Computed values

A Ga atom (bonded to 6 O; 3.04 Å from the defect) at interstitial H (charge +1; as a hydroxyl; nearest metals In at 2.4 Å, In at 2.6 Å, Ga at 3.0 Å, In at 3.1 Å and In at 3.3 Å) in a-In–Ga–Zn–O with cation ratio In:Ga:Zn = 3:2:1 was studied in HSE06 on r2SCAN geometries (remark: such values missed their lab check; a learned potential made the glass), where its NQCC C_Q for Ga-71 equals -17.7 MHz.